Computed values

amorphous multicomponent oxide with In, Ga and Zn cations in a mole ratio of 3:2:1, In atom (bonded to 6 O at 2.11 to 2.39 Å), defect-free, quenched sample 4 by r2SCAN with semicore states (remark: such values missed their lab check, which had only other elements; a learned potential made the glass) → ¹¹⁵In NQCC (C_Q) 275 MHz
symmetrically dimerized bare diamond(100)(2×1) surface, Mo atom (bonded to 2 O and 2 Cl, and to 2 C of the surface) of intact adsorbed MoO2Cl2, coverage 0.99 per nm² by r2SCAN ΔSCF on r2SCAN+rVV10 geometries (remark: not checked against measurements; partly dissociated, with a bond stretched by over 18%; less sure, as electrons probably drifted into a level that the hole pulls down; less sure for a transition metal in a compound) → Mo 3d5/2 BE shift relative to gas-phase MoO$_2$Cl$_2$ (Mo bonded to 2 O and 2 Cl) -3.33 eV, screening part of the molybdenum 3d5/2 core-level shift measured from Mo with 2 O and 2 Cl bonded neighbours in MoO$_2$Cl$_2$ vapour -2.74 eV
wurtzite aluminium nitride [P6$_3$mc, hexagonal], titanium substitutional on aluminum neighboring a hafnium substitutional on aluminum, charge +1, spin 1/2, about Cs symmetry, nucleus: Al with 4 N at 1.87 to 1.90 Å, 3.17 Å from the atom with the most spin, mean of 2 alike by DD-PBE0 on HSE06 geometries (remark: the isotropic part lacks core polarization) → isotropic hyperfine parameter a for ²⁷Al 9.30 MHz, ²⁷Al dipolar hyperfine coupling b (A$_∥$ = a$_{iso}$ + 2b) 0.92 MHz
an O vacancy near the interface of HfO2/SiO2 on Si(110), 0.2 Å into the amorphous SiO2 from interface 1, the upper (110) face of Si against SiO2, at a site bonded to 2 Si by r²SCAN (remark: one site in one model; not converged with the cell's size; the same calculation in HSE06 missed its lab check) → defect effective U parameter centered on charge state +1 -2.69 eV, defect effective U parameter centered on charge state -1 -1.59 eV
the second transition state in the aqueous cleavage of the Sc-O bond of Sc(OH)2(H2O)-OSi(OH)3 (a cluster model of a silicate of Sc) by HF with H3O⁺, 3 further explicit waters, etchant at 1 mol/L, its parts already together, a path on which the metal first binds the new group; at this point: 2 H transfers by ωB97M-V/SMD//B3LYP-D4 → Wiberg bond order (WBO) of the scandium–oxygen bond to the leaving group 0.34, central Sc atomic charge (IAO) 1.42 e, intrinsic atomic orbital (IAO) charge of the departing oxygen -0.96 e
amorphous In-Ga oxide (In:Ga = 1:5), Ga atom (bonded to 4 O; 3.30 Å from the defect) at an O vacancy (charge +2; the missing O was bonded to 1 In and 2 Ga; nearest metals Ga at 1.9 Å, In at 2.2 Å, Ga at 2.3 Å, Ga at 3.2 Å and Ga at 3.3 Å) by LAK on r2SCAN geometries (remark: such values missed their lab check; a learned potential made the glass) → ⁷¹Ga quadrupole coupling constant (C_Q) 11.4 MHz
orthorhombic hafnium dioxide [Pca2$_1$, orthorhombic], vacant oxygen site neighboring a strontium substitutional on hafnium, charge +1, spin 1/2, on the O site with 3 Hf at a mean 2.10 Å, about C1 symmetry by r2SCAN on HSE06 geometries (remark: this charge is never the stable one; the electron may be partly the host's own) → N↑ − N↓ summed over all Hf atoms -0.03 electrons, N↑ − N↓ summed over all O atoms 1.02 electrons, N↑ − N↓ summed over all Sr atoms 0.01 electrons
bare Ta(110) surface, ordered monolayer of the sulfonic acid C8H18O3S (R-SO3H → RSO3* + ½ H2, R = octyl) by rev-vdW-DF2 (remark: this kind of calculation missed its lab check) → surface coverage that minimizes the energy per molecule (out of 3.72, 4.35 and 5.21) 4.35 molecules/nm²
amorphous ternary oxide containing indium and zinc in a mole ratio of 5 to 1, O atom (bonded to 4 In; 2.89 Å from the defect) at interstitial H (charge -1; as H on metal; nearest metals In at 1.7 Å, In at 2.5 Å, In at 3.1 Å, In at 3.3 Å and In at 3.4 Å) by LAK on r2SCAN geometries (remark: such values missed their lab check; a learned potential made the glass; usually not the lowest form at this charge; includes a lasting rearrangement of the glass) → ¹⁷O C_Q 3.40 MHz
ferroelectric o-phase (Pca21) HfO$_2$ (111) layer between two grounded Ru (0001) contacts, 8 cation planes thick, hcp Ru strained to fit the film, abrupt single-domain model, polarization counted from cubic fluorite, planes counted from the interface that the polarization points away from by r2SCAN+rVV10 (remark: not checked against measurements) → cation ⟨q$_{Bader}$⟩ in cation layer 7 2.66 e, cation ⟨q$_{Bader}$⟩ in cation layer 8 2.51 e
reaction ZrCpCl* → Zr(Cp)* + Cl* on Al-terminated D023-ZrAl3(110) by harmonic transition-state theory on rev-vdW-DF2 (remark: this method missed its lab check on barriers) → log₁₀ of the forward rate constant k$_f$ (s⁻¹) at 200 °C 7.4, log₁₀ of the forward rate constant k$_f$ (s⁻¹) at 300 °C 8.4, log₁₀ of the forward rate constant k$_f$ (s⁻¹) at 400 °C 9.1, common logarithm of the rate constant of the back reaction in s⁻¹ per site, at 300 °C and unit coverages 7.4
4H-SiC (P63mc) with Cd on 2.78% of the C sites (1.3×10²¹ cm⁻³), periodic array of neutral dopants, site beside 4 Si (hexagonal), at the undoped r2SCAN lattice, site symmetry 3m by r²SCAN (remark: not checked against measurements; another form is close in energy, and other methods may prefer it) → ⟨d$_{NN}$⟩ around Cd 2.269 Å, shortest Cd nearest-neighbor distance 2.244 Å, longest bond distance from Cd to its first coordination shell 2.277 Å, shift of Cd away from its nominal lattice site 0.09 Å, mean radius R$_1$ of the replaced atom's first coordination shell in the dopant-free host 1.886 Å, average linear lattice strain if the cell were allowed to relax 0.906 %
bulk diffusion of Pt in Cu by r²SCAN (remark: this method missed its lab check) → activation enthalpy of diffusion, including any defect formation enthalpy 2.31 eV
Al-terminated NiAl(100) slab with one W atom substituted for Al in its uppermost atomic plane by rev-vdW-DF2 (remark: this method missed its lab check on pure metals) → segregation energy relative to the equivalent site 5.7 Å below the surface (negative if this site is favored) 0.22 eV
the gas-phase protolysis WH2Br3 + H2 → WH3Br2 + HBr by transition-state theory with Eckart tunneling on ωB97M-V//ωB97X-D3(BJ) (remark: this method missed its lab check on rates; strong spin-orbit coupling is left out) → log10 of the ratio of reaction rate to collision rate at 100 °C in the high-pressure limit -17.9, log10 of the ratio of reaction rate to collision rate at 200 °C in the high-pressure limit -14.8, log10 of the ratio of reaction rate to collision rate at 300 °C in the high-pressure limit -12.8, log10 of the ratio of reaction rate to collision rate at 400 °C in the high-pressure limit -11.4
4H-carborundum, manganese substitutional on carbon, 4H polytype, quasi-cubic (k) C site, charge +1, 2 unpaired electrons, Mn relaxed off the site, like an interstitial beside a vacancy by HSE (remark: from a small supercell, whose images affect the defect strongly) → Mn self-force constant along the softest principal axis 8.7 eV/Å², on-site IFC of Mn (intermediate axis) 23.0 eV/Å², maximum principal value of the onsite force-constant tensor Φ$_{ii}$ of the manganese atom 23.6 eV/Å²